First-principles data

GFN1-xTB (tight binding) gives SnSi2 (space group I41/amd) (remark: doubtful: it relaxed to a cell whose proportions differ from the given one's by over 8%) a ΔE_mix vs. I41/amd Sn and I41/amd Si of -128.1 meV atom⁻¹.